First-principles data

Calculations on an adatom of Au on free-standing monolayer TiS3 with rev-vdW-DF2 yield a most stable charge with Fermi level in mid gap of 1 e.
With DD-r²SCAN, we obtain for the (Zr_Ga + V_Ga) complex in monoclinic Ga2O3 (on a 4-coordinated Ga (⟨Ga–O⟩ = 1.84 Å) and a 6-coordinated Ga (⟨Ga–O⟩ = 2.00 Å), M = 1 μB (q = -1) and 0 μB (q = -2), metastable structure at q = -1, -2) (remark: one charge is never the lowest (negative U); the host also self-traps holes; such values missed their lab check) an emission width at 0 K (hole capture at charge -2) of 0.59 eV.
Calculations on an O atom (bonded to 3 Ga at 1.84 to 2.00 Å) in amorphous gallium-zinc oxide (5:1 Ga:Zn) (defect-free, melt-quenched sample 5) with DFT (r2SCAN) (remark: such values missed their lab check; a learned potential made the glass) yield a quadrupole coupling C_Q of ¹⁷O of 5.53 MHz and a field-gradient asymmetry η of 0.76.
With ωB97X-D3(BJ), we obtain for the gas-phase protolysis Sn(CH3)4 + CH3OH → Sn(CH3O)(CH3)3 + CH4 a reaction entropy at 298 K and 1 bar of -3.9 J/(mol K) and a zero-point contribution to the reaction enthalpy of -2.9 kJ/mol.
With RPBE//rev-vdW-DF2, we obtain for the reaction Mo((CH3)3CN)2(NH2)* → Mo((CH3)3CN)2* + NH2* on Mo/N-terminated β-Mo2N(001) (remark: this method puts whole depositions too far uphill; the program warned about an electronic state) a reaction energy (each species adsorbed separately) of -0.26 eV.
Calculations on a vacancy of Ge next to interstitial F in diamond-cubic Ge in Fd-3m (at the measured lattice, charge 0, spin 1/2, about Cs symmetry) with hybrid DFT (HSE06) (remark: sensitive to the k-mesh) yield a net spin on all the F atoms of 0.04 electrons and a net spin on all the Ge atoms of 0.96 electrons.
With PBEsol ΔSCF on r²SCAN+rVV10 geometries, we obtain for an O atom (in CH3O3S; bonded to S; one of 2 alike) of reacted MeSO3H (split into CH3O3S (on Cu) and H (on O)) on pristine Cu2O(111) (adsorption density 0.81 nm⁻²) (remark: its lab check passed, but had no case like this; another termination may be more stable; the surface is metastable, as it has a lower form; includes a rearrangement of the slab; other products may be lower) a core-level O 1s binding energy (from the vacuum level of the adsorbate-free surface, calibrated to one measured line) of 536.69 eV and a core-level O 1s binding-energy shift (relative to the substrate's own line) of 0.69 eV.
With HISS, we obtain for O vacancy close to the GaN(0001)/Al2SiO5 interface (Al2SiO5/GaN interface #1 (Ga-polar, (0001)), 2.6 Å on the amorphous Al2SiO5 side, bonded to 2 Si, EF at the valence-band top of GaN, O2 molecules as reference) (remark: one site in one model; a nearby site is lower; a lower state of another sort isn't counted; not checked against measurements) a formation energy (charge 0) of 6.00 eV.
With r²SCAN ΔSCF, we obtain for an O atom (of a hydroxyl; neighbours Ga at 2.05 Å (which has 3 O), Zn at 2.11 Å (4 O), In at 2.34 Å (6 O); H at 0.983 Å; 0.98 Å from the defect) at interstitial H (charge -1; as a hydroxyl; nearest metals Ga at 2.3 Å, Zn at 2.4 Å, Zn at 2.7 Å, In at 2.8 Å and Ga at 2.8 Å) in amorphous In-Ga-Zn oxide (In:Ga:Zn = 1:3:2) (remark: a learned potential made the glass; metals trap two of the electrons, and in HSE06 such forms are almost never as stable as charge +1; includes a lasting rearrangement of the glass; without the cell's charged background, about 0.2 eV higher per unit of positive charge) a core-level O 1s binding-energy shift (relative to its element's mean in the defect-free film) of 1.38 eV.
With r²SCAN+rVV10, we obtain for the ligand transfer F* + Al(C2H5)3 → C2H5* + AlF(C2H5)2, which hands C2H5 to a top Hf atom (originally bonded to 6 F) on HfF4(100) (1.52 nm² cell) a length of the new C-Hf bond in the product of 2.15 Å.
With DFT (r2SCAN), we obtain for V_Si near the nitrided SiO2/4H-SiC interface on the polar faces (1.3 Å into the 4H-SiC from interface 2, the C face, (000-1), of 4H-SiC against nitrided SiO2, at a site bonded to 2 C + 2 N, Fermi level at the VBM of 4H-SiC, against Si) (remark: one site in one model; includes a wider rearrangement of the stack; not checked against measurements) a formation energy (charge 0) of 4.61 eV, a formation energy (charge -1) of 6.36 eV and a formation energy (charge -2) of 8.96 eV.
Calculations on the removal of one surface atom as GaH(g) on initially bare GaAs(110), after adsorbing 8.9 H per nm² (1.35 nm² cell) with r²SCAN+rVV10 (remark: not checked against measurements; an upper bound) yield a removal energy (at the easiest site found, with any ligands taken from the surface) of 4.55 eV.